Crystal & Space group & Theory & Remark & Magnetization M [μ_B/atom] \\
\hline
TiMoH4 & P4/mmm, No. 123 & r²SCAN & the magnetic order is undecided & 0.02 \\
ZnTe4Cl4 & I-4, No. 82 & r2SCAN+D4 & - & 0.00 \\
Sc2AlO3(BO3) & P21/m & r²SCAN & - & 0.00 \\
TlAs4O6Br & P6/mmm, No. 191 & rev-vdW-DF2 & - & 0.00 \\